DFT results

Cs2HfS3 (Cmcm), absolute temperature 300 K | r2SCAN+rVV10 | lattice contribution to the thermal conductivity 0.76 W/(m K) | isotope-pure lattice thermal conductivity (LTC) 0.77 W/(m K) | phonon thermal conductivity κ_ph in grains of size 100 nm 0.66 W/(m K) | lattice thermal diffusivity α_L 0.64 mm²/s | volumetric specific heat at constant volume 1.19 MJ/(m³ K) | anharmonic phonon linewidth as a percentage of phonon frequency (weighted by heat capacity) 5.5
M-EuTaO4, absolute temperature 600 K | DFT-r2SCAN | κ_L along a 3.3 W/(m K) | lattice thermal conductivity κ_l in the b direction 2.5 W/(m K) | c-axis phonon thermal conductivity k_ph 3.4 W/(m K)
La2CoCrO6 (P2_1/c), absolute temperature 300 K | r2SCAN+U | κ_L along a 6.0 W/(m K) | lattice thermal conductivity κ_l in the b direction 5.5 W/(m K) | c-axis phonon thermal conductivity k_ph 5.2 W/(m K)
W3MoTe6Se2 (P-6m2), absolute temperature 600 K | r2SCAN+rVV10 | κ_L along a 15 W/(m K) | lattice thermal conductivity κ_l in the b direction 15 W/(m K) | c-axis phonon thermal conductivity k_ph 0.55 W/(m K)
MnInAlSe4 (I-4), at 300 K | r2SCAN+rVV10 | κ_L along a 4.4 W/(m K) | lattice thermal conductivity κ_l in the b direction 4.4 W/(m K) | c-axis phonon thermal conductivity k_ph 6.5 W/(m K)
Y3Mg2TiS8 (R-3m), absolute temperature 300 K | DFT-r2SCAN | lattice contribution to the thermal conductivity 7.1 W/(m K) | isotope-pure lattice thermal conductivity (LTC) 7.1 W/(m K) | phonon thermal conductivity κ_ph in grains of size 100 nm 3.6 W/(m K) | lattice thermal diffusivity α_L 4.4 mm²/s | volumetric specific heat at constant volume 1.60 MJ/(m³ K) | anharmonic phonon linewidth as a percentage of phonon frequency (weighted by heat capacity) 1.3
Ba2CaIn2P4 (C2/m), absolute temperature 600 K | r2SCAN+rVV10 | κ_L along a 0.94 W/(m K) | lattice thermal conductivity κ_l in the b direction 1.7 W/(m K) | c-axis phonon thermal conductivity k_ph 0.85 W/(m K)
NiIn2SnO6 (R3), at 600 K | r2SCAN+U | κ_L along a 5.2 W/(m K) | lattice thermal conductivity κ_l in the b direction 5.2 W/(m K) | c-axis phonon thermal conductivity k_ph 5.1 W/(m K)
ZrP2Se6 (R3), absolute temperature 300 K | r2SCAN+rVV10 | lattice contribution to the thermal conductivity 2.1 W/(m K) | isotope-pure lattice thermal conductivity (LTC) 2.1 W/(m K) | phonon thermal conductivity κ_ph in grains of size 100 nm 1.4 W/(m K) | lattice thermal diffusivity α_L 1.5 mm²/s | volumetric specific heat at constant volume 1.38 MJ/(m³ K) | anharmonic phonon linewidth as a percentage of phonon frequency (weighted by heat capacity) 1.4
InGeS3 (P-31m), absolute temperature 300 K | r2SCAN+rVV10 | lattice contribution to the thermal conductivity 5.4 W/(m K) | isotope-pure lattice thermal conductivity (LTC) 5.4 W/(m K) | phonon thermal conductivity κ_ph in grains of size 100 nm 3.1 W/(m K) | lattice thermal diffusivity α_L 3.2 mm²/s | volumetric specific heat at constant volume 1.66 MJ/(m³ K) | anharmonic phonon linewidth as a percentage of phonon frequency (weighted by heat capacity) 2.0
ScVCo2Sb2 (Pmn21), at 600 K | DFT-r2SCAN | lattice contribution to the thermal conductivity 5.3 W/(m K) | isotope-pure lattice thermal conductivity (LTC) 5.3 W/(m K) | phonon thermal conductivity κ_ph in grains of size 100 nm 3.8 W/(m K) | lattice thermal diffusivity α_L 2.2 mm²/s | volumetric specific heat at constant volume 2.37 MJ/(m³ K) | anharmonic phonon linewidth as a percentage of phonon frequency (weighted by heat capacity) 1.1
AgP15 (P-1), absolute temperature 300 K | r2SCAN+rVV10 | κ_L along a 2.0 W/(m K) | lattice thermal conductivity κ_l in the b direction 4.1 W/(m K) | c-axis phonon thermal conductivity k_ph 1.4 W/(m K)
Cs2MnF4 (I4/mmm), at 300 K | r2SCAN+U | lattice contribution to the thermal conductivity 1.7 W/(m K) | isotope-pure lattice thermal conductivity (LTC) 1.7 W/(m K) | phonon thermal conductivity κ_ph in grains of size 100 nm 1.3 W/(m K) | lattice thermal diffusivity α_L 0.87 mm²/s | volumetric specific heat at constant volume 1.96 MJ/(m³ K) | anharmonic phonon linewidth as a percentage of phonon frequency (weighted by heat capacity) 5.6
GaSi3C3N (Pm), at 600 K | DFT-r2SCAN | κ_L along a 51 W/(m K) | lattice thermal conductivity κ_l in the b direction 72 W/(m K) | c-axis phonon thermal conductivity k_ph 52 W/(m K)
La8O8Te3Se (P4/mmm), at 300 K | DFT-r2SCAN | κ_L along a 8.0 W/(m K) | lattice thermal conductivity κ_l in the b direction 8.0 W/(m K) | c-axis phonon thermal conductivity k_ph 2.1 W/(m K)
SbOSe (C2), absolute temperature 300 K | r2SCAN+rVV10 | κ_L along a 1.9 W/(m K) | lattice thermal conductivity κ_l in the b direction 3.0 W/(m K) | c-axis phonon thermal conductivity k_ph 1.2 W/(m K)